DFT results

| Formula | Symmetry | System | Functional | Remark | Result |
|---|---|---|---|---|---|
| AgBiS | Pnma | point defect Te_S, 1/8 substitution | SevenNet-l3i5 (machine-learned potential) | doubtful: it relaxed to a cell whose proportions differ from the given one's by over 8% | substitution energy E_sub 0.20 eV |
| LiAgCo2O4 | C2/m | - | GGA-PBEsol | - | average volume per atom 9.3 Å^3/atom |
| D019 Ti3Ga | P63/mmc | - | PET-OMAD-S (machine-learned potential) | - | ΔEf -0.35 eV/atom |
| Sc5AlN6 | P2/m | neutral point defect V_Sc (site 2 of 3), 24 atoms per supercell, pure elements as reference | SCAN | doubtful: it includes the strain energy of another functional's geometry | formation energy E_f 10.29 eV |